Calculated properties

| crystal | symmetry | case | theory | remark | net magnetic moment μ [μB/atom] |
|---|---|---|---|---|---|
| Cu$_2$UAs$_2$ | P$\bar{3}$m1 | (11$\bar{2}$0) face, 4.0 Å film | HSE06 | - | 0.40 |
| Ni$_4$MnSi$_4$Ge$_2$ | C2 | - | WC | - | 0.36 |
| Co$_3$Cr | - | (0001) surface slab, about 8 Å thick | PBEsol+SOC | doubtful | 0.32 |
| Ni$_3$PtFe$_3$Mn | P4mm | (110) face, 9.2 Å film | PBEsol | - | 1.79 |
| Ni$_2$CoRu | R$\bar{3}$m | (10$\bar{1}$0) face, 4.4 Å film | r2SCAN | - | 1.12 |
| Au$_2$Ni$_2$Co$_2$Mn$_2$N | Fmmm | - | HSE06 | - | 1.46 |
| RuBa$_2$NaO$_6$ | Fm$\bar{3}$m | - | PBEsol | - | 0.04 |
| CoRhP | P4/nmm | (100) face, 3.5 Å film | r²SCAN+rVV10 | - | 0.37 |